With ωB97X-D3(BJ), we obtain for the TS for the gas-phase reaction of HfI₄ with Si(OSiH₃)₃ to give HfI₃ and SiI(OSiH₃)₃ (doublet path; second reactant: a molecular model of an E′ centre, which is a threefold Si with an unpaired electron; surface modeled: silica) (remark: another of the model's groups binds in the highest saddle, which may lie too low) a Hf-I distance (breaking bond) of 2.69 Å, a Mayer bond order for the Hf-I bond being cleaved of 0.96, a Si-I distance (forming bond) of 2.65 Å and a Mayer's bond order for the nascent silicon-iodine bond of 0.65.